Calculated properties

Crystal  Symmetry  System  Method  Remark  Result
HfZnGa  P6₃/mmc, hexagonal  -  r2SCAN+D3(BJ)  -  density of states within about 0.2 eV of the Fermi level 0.325 states/eV per atom
Cd₂LaNi  Cmcm, orthorhombic  +1.5% uniaxial strain along [010]  DFT-r2SCAN  -  density of states within about 0.2 eV of the Fermi level 0.456 states/eV per atom; energy relative to the unstrained cell 1.132 meV/atom; uniaxial stress, positive in tension 1.317 GPa
Nb₄W₂CoNi  R-3m, rhombohedral  +2% biaxial strain in the (0001) plane  DFT-PBEsol  -  density of states within about 0.2 eV of the Fermi level 0.892 states/eV per atom; spin polarisation near the Fermi level 17.04 %; largest spin moment on one atom 1.070 μB; energy relative to the unstrained cell 12.49 meV/atom; mean in-plane stress, positive in tension 6.802 GPa
ordered ScSe₀.₂Te₀.₈  R-3m, rhombohedral  -  MS-PBEl  -  density of states within about 0.2 eV of the Fermi level 0.699 states/eV per atom
Ag2TcF6  P-3m1  on the lattice of Na2TcF6  vdW-DF3-opt2  doubtful: the average over energy may be far from the value at the Fermi level itself, and can even change the other way  density of states within about 0.2 eV of the Fermi level 1.584 states/eV per atom
Pt2AgNiSi4  Pm  -  DFT-r2SCAN  -  density of states within about 0.2 eV of the Fermi level 0.306 states/eV per atom
La₃RuSn  Pm-3m, cubic  at 1 GPa  SCAN  -  density of states within about 0.2 eV of the Fermi level 0.509 states/eV per atom
CdPt₂Al  P4/mmm, tetragonal  -  DFT-PBEsol  -  density of states within about 0.2 eV of the Fermi level 0.285 states/eV per atom; mean Fermi velocity 8.362 10⁵ m/s; shear modulus (Hill average) 54.03 GPa; Young's modulus (Hill average) 147.2 GPa; elastic constant C11 257.5 GPa; elastic constant C12 118.5 GPa
CaSb₂RuO₆  R3, rhombohedral  -4.5% uniaxial strain along [0001]  OFR2  -  density of states within about 0.2 eV of the Fermi level 0.404 states/eV per atom; spin polarisation near the Fermi level -95.73 %; largest spin moment on one atom 1.288 μB
Cu₂Ag₇  P-31m, trigonal  at 3 GPa  HSE03  -  density of states within about 0.2 eV of the Fermi level 0.213 states/eV per atom
BaAuZn₂Si  I4mm, tetragonal  -  DFT-PBEsol  -  density of states within about 0.2 eV of the Fermi level 0.369 states/eV per atom; shear modulus (Hill average) 34.26 GPa; Young's modulus (Hill average) 88.91 GPa; elastic constant C11 122.3 GPa; elastic constant C12 34.14 GPa; elastic constant C13 60.30 GPa
Ni₂AuSn  F-43m, cubic  -  DFT-PBEsol  -  density of states within about 0.2 eV of the Fermi level 0.595 states/eV per atom; mean Fermi velocity 6.013 10⁵ m/s